Simulation summary

The O atom (of those within 4 Å) whose 1s level changes most at an O vacancy (charge 0) in amorphous In-Ga-O with In:Ga = 2:1 was studied in r2SCAN with a full core hole (remark: such values missed their lab check; a learned potential made the glass; some sites may ionize in a larger cell; some sites aren't minima in HSE06; some sites include a lasting rearrangement of the glass), where its 1σ width of the distribution of O K-edge spectral centroids over 29 absorbing sites equals 0.29 eV, its normalized first moment of the O K-edge XAS (528 to 548 eV, 1 eV broadening, aligned to the measured ZnO peak), averaged across the 4 sites with bonds to 2 In and 1 Ga equals 538.49 eV, its normalized first moment of the O K-edge XAS (528 to 548 eV, 1 eV broadening, aligned to the measured ZnO peak), averaged across the 6 sites with bonds to 2 In and 2 Ga equals 538.59 eV, its normalized first moment of the O K-edge XAS (528 to 548 eV, 1 eV broadening, aligned to the measured ZnO peak), averaged across the 8 sites with bonds to 3 In and 1 Ga equals 538.35 eV, its mean O K-edge centroid energy for O bonded to 4 In (3 sites, 528–548 eV window, 1 eV broadening, calibrated against the experimental ZnO peak) equals 537.88 eV and its normalized first moment of the O K-edge XAS (528 to 548 eV, 1 eV broadening, aligned to the measured ZnO peak), averaged across the 5 sites with bonds to 1 In and 2 Ga equals 538.70 eV.